Computed values

Calculations on an AuTa/zirconia gate stack with DFT (r2SCAN) (remark: a learned potential made the glass; this method failed a lab check: effective work function on HfO₂) yield an eWF of 4.131 eV.
Calculations on a HfW/silica gate stack with DFT (r2SCAN) (remark: a learned potential made the glass) yield an eWF of 3.892 eV and a vacuum work function of the separated metal slab of 3.423 eV.
With DFT (r2SCAN), we obtain for largely disordered LuRu on amorphous ZrO2 with 2 O/nm² between them (remark: a learned potential made the glass; this method failed its lab check) an eWF of 3.706 eV.
Calculations on crystalline WC on amorphous HfO2 with DFT (r2SCAN) (remark: a learned potential made the glass; this method failed its lab check) yield an eWF of 4.370 eV.
Calculations on CrSi3 on amorphous ZrO2 with DFT (r2SCAN) (remark: a learned potential made the glass; this method failed a lab check: effective work function on HfO₂) yield an eWF of 3.848 eV.
With DFT (r2SCAN), we obtain for a RuZr/hafnium oxide gate stack (remark: a learned potential made the glass; this method failed a lab check: effective work function on HfO₂) an eWF of 3.660 eV.
With DFT (r2SCAN), we obtain for a largely disordered CaSr/zirconia gate stack (remark: a learned potential made the glass; this method failed its lab check) an eWF of 3.400 eV.
With DFT (r2SCAN), we obtain for a Hf3Y/hafnium silicate gate stack (remark: a learned potential made the glass; this method failed a lab check: effective work function on HfO₂) an eWF of 3.706 eV.
With DFT (r2SCAN), we obtain for a crystalline Mo3NbN4/alumina gate stack, interfacial oxygen 4.5 nm⁻² (remark: a learned potential made the glass; this method failed its lab check) an eWF of 5.085 eV.
With DFT (r2SCAN), we obtain for a largely disordered CaMg/hafnium oxide gate stack, interfacial oxygen 4.5 nm⁻² (remark: a learned potential made the glass; this method failed its lab check) an eWF of 3.327 eV.
With DFT (r2SCAN), we obtain for a crystalline MoWN2/alumina gate stack, interfacial oxygen 4.5 nm⁻² (remark: a learned potential made the glass; this method failed its lab check) an eWF of 5.058 eV.
With DFT (r2SCAN), we obtain for BeTa on amorphous HfO2 (remark: a learned potential made the glass; this method failed a lab check: effective work function on HfO₂) an eWF of 3.683 eV.